With WC, we obtain for GeCSi4(110) (#2) (d_slab = 9.2 Å) a work function of 4.6 eV.